First-principles data

Crystal; Space group; System; Method; Result
aluminum(III) oxide; -; Al primary knock-on atom (PKA), corundum phase, site bonded to 6 oxygen atoms, 190-atom box at 0 K, one simulation with 81 eV transferred to the atom, knock-on in the [1 -0.12 -0.88 -0.05] direction, 38° from head-on with a bonded neighbor, initial line of flight missing the aluminum atom 2.7 Å ahead by 0.8 Å; r²SCAN molecular dynamics; "number of Al lattice sites left unoccupied 0.00; number of O lattice sites left unoccupied 1; final count of defect atoms (interstitials + shifted atoms + antisites) 2; number of same-species replacements 0.00; final PKA displacement 0.0 Å"
AlN; P63mc; recoiling N atom, wurtzite structure, bonded to 4 Al, 192-atom cell at 0 K, kicked about 3° off [000-1], 3° from pointing at a bonded neighbour, on a line that passes 0.1 Å from the Al atom 1.9 Å ahead, one trajectory after a recoil of 117 eV; r²SCAN molecular dynamics; "number of Al lattice sites left unoccupied 1; number of N lattice sites left unoccupied 0.00; final count of defect atoms (interstitials + shifted atoms + antisites) 2; number of same-species replacements 1; final PKA displacement 0.5 Å"